cubic Cs$_2$TlCuF$_6$ (Fm-3m) was studied in r2SCAN meta-GGA, where its mean electron mass equals 6.00 electron masses. Within r2SCAN meta-GGA, Hf2VMn3 (R-3m) is found to have a reflectance (450 nm) of 56 %, a reflectance (550 nm) of 55 %, a reflectance (633 nm) of 52 % and a reflectance (650 nm) of 53 %. Within r2SCAN meta-GGA, In3GaP4 (P-43m) is found to have a bulk over shear modulus of 1.88, a longitudinal sound speed of 5.18 km/s, a transverse sound speed of 2.89 km/s, a mean sound speed of 3.22 km/s, a Debye temperature of 331 K and a minimum lattice thermal conductivity of 0.73 W/(m K). cubic Tl$_4$CaPu$_3$O$_{12}$ (Im-3m) was studied in r²SCAN+U, where its mean Bader charge (Tl) equals 0.78 e, its mean Bader charge (Ca) equals 1.65 e, its mean Bader charge (Pu) equals 2.69 e and its mean Bader charge (O) equals -1.07 e.